Simulation summary

| Formula | Space group | Case | Functional | Remark | Defect formation enthalpy ΔHf [eV] |
|---|---|---|---|---|---|
| ordered Ga0.25Al0.75P0.75As0.25 | Amm2, No. 38 | P_Ga (q = 0) defect, 32-atom host supercell, chemical potentials taken from the elemental phases | PET-MAD-S 1.6 (machine-learned potential) | - | 2.3 |
| half-Heusler YbPtSb | - | Yb_Pt (q = 0) defect, 24-atom host supercell, chemical potentials taken from the elemental phases | OFR2 | doubtful: it includes the strain energy of another functional's geometry | 1.9 |